[DD-PBE0 on HSE06 geometries] zinc blende gallium phosphide, Si_Ga-V_Ga associate, charge -1, spin 1/2, about C1 symmetry, nucleus: P with 4 Ga at 2.36 to 2.40 Å, 3.84 Å from the atom with the most spin (remark: the isotropic part lacks core polarization): ³¹P Fermi contact hyperfine constant = 37.5 MHz, dipolar ³¹P hyperfine coupling T (A∥ = A_iso + 2T) = 17.8 MHz